Computed values

Compound & Symmetry & Case & Theory & Remark & Result \\
\hline
orthorhombic Cu3Ge & - & cell edges ordered a < c < b & r2SCAN + Boltzmann transport with electron-phonon scattering & this method missed its lab check on Hall coefficients for a constant mean free path & ordinary R_H (B ∥ a, B → 0, 295 K) 1.38 ×10⁻¹⁰ m³/C; low-field Hall coefficient R_0 for H ∥ b at T = 295 K 0.528 ×10⁻¹⁰ m³/C; ordinary part of the weak-field Hall coefficient at 295 K for H//c (R_H < 0 if electron-like) 1.14 ×10⁻¹⁰ m³/C; ordinary Hall coefficient R_0 in the weak-field limit at 295 K, averaged over directions (negative for electron-like carriers) 1.02 ×10⁻¹⁰ m³/C; phonon-limited Hall mobility at 295 K from direction-averaged transport coefficients 14 cm2/V·s \\
Pd2Mg & Pnma & relaxed using the r2SCAN functional, b the shortest axis and c the longest & LAK + Boltzmann transport with a constant mean free path & the same calculation in r2SCAN missed its lab check; so anisotropic that a polycrystal's value can lie far from the mean & ordinary R_H (B ∥ a, B → 0, 295 K) -5.28 ×10⁻¹⁰ m³/C; low-field Hall coefficient R_0 for H ∥ b at T = 295 K -2.11 ×10⁻¹⁰ m³/C; ordinary part of the weak-field Hall coefficient at 295 K for H//c (R_H < 0 if electron-like) -2.13 ×10⁻¹⁰ m³/C; ordinary Hall coefficient R_0 in the weak-field limit at 295 K, averaged over directions (negative for electron-like carriers) -3.17 ×10⁻¹⁰ m³/C \\
AlPdCa & Pbcm & structure optimized with r2SCAN, axes chosen so that b > a > c & r2SCAN + Boltzmann transport with a constant mean free path & this method missed its lab check; so anisotropic that a polycrystal's value can lie far from the mean & ordinary R_H (B ∥ a, B → 0, 295 K) 0.435 ×10⁻¹⁰ m³/C; low-field Hall coefficient R_0 for H ∥ b at T = 295 K -7.92 ×10⁻¹⁰ m³/C; ordinary part of the weak-field Hall coefficient at 295 K for H//c (R_H < 0 if electron-like) -8.61 ×10⁻¹⁰ m³/C; ordinary Hall coefficient R_0 in the weak-field limit at 295 K, averaged over directions (negative for electron-like carriers) -5.36 ×10⁻¹⁰ m³/C \\
VCoB3 & Cmcm & r2SCAN structure, axes c < a < b & r2SCAN + Boltzmann transport with a constant relaxation time & this method missed its lab check on Hall coefficients for a constant mean free path; the mean Hall coefficient's sign depends on the scattering that is assumed; so anisotropic that a polycrystal's value can lie far from the mean & ordinary R_H (B ∥ a, B → 0, 295 K) -0.920 ×10⁻¹⁰ m³/C; low-field Hall coefficient R_0 for H ∥ b at T = 295 K -1.08 ×10⁻¹⁰ m³/C; ordinary part of the weak-field Hall coefficient at 295 K for H//c (R_H < 0 if electron-like) 3.14 ×10⁻¹⁰ m³/C; ordinary Hall coefficient R_0 in the weak-field limit at 295 K, averaged over directions (negative for electron-like carriers) 0.379 ×10⁻¹⁰ m³/C \\
NaTl-type ZnLi & - & - & RPBE + Boltzmann transport with electron-phonon scattering & the same calculation in r2SCAN missed its lab check on Hall coefficients for a constant mean free path & 295 K ordinary Hall coeff. (low field, − for electrons, + for holes) 1.18 ×10⁻¹⁰ m³/C; Hall mobility limited by electron-phonon scattering at T = 295 K 13 cm2/V·s \\
PdLaAs & P6_3/mmc & r2SCAN-optimized geometry & HSE06 + Boltzmann transport with a constant relaxation time & the same calculation in r2SCAN missed its lab check on Hall coefficients for a constant mean free path; its Fermi surface is small, so slight doping could change this greatly; the mean Hall coefficient's sign depends on the scattering that is assumed; so anisotropic that a polycrystal's value can lie far from the mean & ordinary R_H (B ∥ a, B → 0, 295 K) 303 ×10⁻¹⁰ m³/C; ordinary part of the weak-field Hall coefficient at 295 K for H//c (R_H < 0 if electron-like) 275 ×10⁻¹⁰ m³/C; ordinary Hall coefficient R_0 in the weak-field limit at 295 K, averaged over directions (negative for electron-like carriers) 294 ×10⁻¹⁰ m³/C \\
Al9Co2 & P2_1/c & r2SCAN-optimized geometry with lattice parameters a < b < c & HSE06 + Boltzmann transport with a constant relaxation time & the same calculation in r2SCAN missed its lab check on Hall coefficients for a constant mean free path; so anisotropic that a polycrystal's value can lie far from the mean & ordinary Hall coefficient R_0 in the weak-field limit at 295 K, averaged over directions (negative for electron-like carriers) 2.87 ×10⁻¹⁰ m³/C \\
Heusler PbPd2Y & Fm-3m & r2SCAN-optimized geometry & PBEsol + Boltzmann transport with a constant relaxation time & the same calculation in r2SCAN missed its lab check on Hall coefficients for a constant mean free path; the lattice has imaginary phonons at 295 K in one or more functionals & 295 K ordinary Hall coeff. (low field, − for electrons, + for holes) 3.11 ×10⁻¹⁰ m³/C \\
GaHf2 & I4/mcm & r2SCAN-optimized geometry & LAK + Boltzmann transport with a constant relaxation time & the same calculation in r2SCAN missed its lab check on Hall coefficients for a constant mean free path & ordinary R_H (B ∥ a, B → 0, 295 K) 1.07 ×10⁻¹⁰ m³/C; ordinary part of the weak-field Hall coefficient at 295 K for H//c (R_H < 0 if electron-like) 5.76 ×10⁻¹⁰ m³/C; ordinary Hall coefficient R_0 in the weak-field limit at 295 K, averaged over directions (negative for electron-like carriers) 2.63 ×10⁻¹⁰ m³/C \\
gamma''-NbNi3 & I4/mmm & r2SCAN structure & LAK + Boltzmann transport with a constant relaxation time & the same calculation in r2SCAN missed its lab check on Hall coefficients for a constant mean free path & ordinary R_H (B ∥ a, B → 0, 295 K) 1.07 ×10⁻¹⁰ m³/C; ordinary part of the weak-field Hall coefficient at 295 K for H//c (R_H < 0 if electron-like) 3.64 ×10⁻¹⁰ m³/C; ordinary Hall coefficient R_0 in the weak-field limit at 295 K, averaged over directions (negative for electron-like carriers) 1.93 ×10⁻¹⁰ m³/C \\
AuBiPb2Te2S3 & Pmmn & structure optimized with r2SCAN, axes chosen so that b > c > a & LAK + Boltzmann transport with a constant relaxation time & the same calculation in r2SCAN missed its lab check on Hall coefficients for a constant mean free path; without dispersion, so weakly bound layers or chains may lie too far apart; so anisotropic that a polycrystal's value can lie far from the mean; numerically unsure, as it hardly conducts in one direction & ordinary R_H (B ∥ a, B → 0, 295 K) -6.46 ×10⁻¹⁰ m³/C; low-field Hall coefficient R_0 for H ∥ b at T = 295 K 1.19 ×10⁻¹⁰ m³/C; ordinary part of the weak-field Hall coefficient at 295 K for H//c (R_H < 0 if electron-like) -35.1 ×10⁻¹⁰ m³/C; ordinary Hall coefficient R_0 in the weak-field limit at 295 K, averaged over directions (negative for electron-like carriers) -13.5 ×10⁻¹⁰ m³/C \\
BaPd2Sb2 & I4/mmm & r2SCAN structure & PBEsol + Boltzmann transport with a constant mean free path & the same calculation in r2SCAN missed its lab check; without dispersion, so weakly bound layers or chains may lie too far apart & ordinary R_H (B ∥ a, B → 0, 295 K) 1.15 ×10⁻¹⁰ m³/C; ordinary part of the weak-field Hall coefficient at 295 K for H//c (R_H < 0 if electron-like) -1.04 ×10⁻¹⁰ m³/C; ordinary Hall coefficient R_0 in the weak-field limit at 295 K, averaged over directions (negative for electron-like carriers) 0.418 ×10⁻¹⁰ m³/C \\